Computed values

1. Ca1 N4 Si2 Zn1 in I$\bar{4}$: HSE computed direct band gap 4.51 eV, computed band gap including spin-orbit coupling 4.13 eV
2. AgBiSnTe3 in P21/m: HSE computed direct band gap 1.15 eV, computed band gap including spin-orbit coupling 0.56 eV, computed minimum direct band gap with spin-orbit coupling 0.78 eV
3. Cs1 H8 N3 in C222$_1$: HSE computed direct band gap 3.61 eV, computed band gap including spin-orbit coupling 3.61 eV
4. La4Zr3O12 in P-1: r²SCAN computed direct band gap 4.19 eV